[r²SCAN] cubic Hf4AuS8 in F-43m, no. 216: main component Vzz of the EFG tensor at Au = 0.00 ×10²¹ V/m²
[r²SCAN+rVV10] monoclinic La4As2TeSe in P2/m, no. 10: σ_abs/V for a small spherical nanoparticle in water at λ = 400–700 nm = 8.3 μm²/μm³, σ_abs/V for a small spherical nanoparticle in water at λ = 700–1350 nm = 20 μm²/μm³
[r²SCAN+rVV10] C26H32N2O2 in P1: effective electron mass at 2° to the [1−10] direction = 2.1 m0, effective electron mass at 22° to the [110] direction = 6.5 m0
[r²SCAN] rhombohedral Cu2Rh7Sr3 in R-3m, no. 166: main component Vzz of the EFG tensor at Cu = -3.42 ×10²¹ V/m², asymmetry parameter η of the Cu EFG tensor = 0.00, magnitude of CQ(Cu) = 18.2 MHz, position of the highest-frequency peak in the copper NQR spectrum = 9.10 MHz
[r²SCAN] tetragonal AlPt6Pd in P4/mmm, no. 123: Pd 4d projected DOS at the Fermi level (states/eV per Pd atom) = 0.66, Pt 5d projected DOS at the Fermi level (states/eV per Pt atom) = 0.96, Al 3p projected DOS at the Fermi level (states/eV per Al atom) = 0.10
[r²SCAN+rVV10] C17H16Cl2FePdS2 in P-1: volume = 10.8 Å³/atom
[r²SCAN] monoclinic barium pentatitanate in P21/c, no. 14: modulus of rigidity = 71.4 GPa, E-modulus = 183 GPa, Poisson's ratio = 0.28, density = 4.55 g/cm³, inverse volume compressibility = 139 GPa, universal anisotropy = 0.21; vs observed: density 4.58 g/cm³ (monoclinic, calculated from crystal data)
[r²SCAN] hexagonal Ra3IrC3N3 in P63/m, no. 176: calculated direct band gap with SOC = 1.19 eV